[DFT-r2SCAN] CaSnO3 (R-3c), 119Sn Mössbauer spectrum: isomeric shift of Sn referred to CaSnO₃ or SnO₂ = 0.02 mm/s, nuclear quadrupole splitting of Sn = -0.16 mm/s, EFG tensor eigenvalue V_zz for Sn = 1.95 ×10²¹ V/m², asymmetry parameter η of the Sn EFG tensor = 0.00